r2SCAN+U run on CuCrP2O8 (P21/m) finished: electron density of states mass = 7.9 m_e, effective density of conduction states at 300 K = 5.6e+20 per cm³, distance to the next conduction band of its spin = 0.00 eV, hole mass = 2.5 m_e, hole density of states mass = 4.4 m_e, effective density of valence states at 300 K = 2.3e+20 per cm³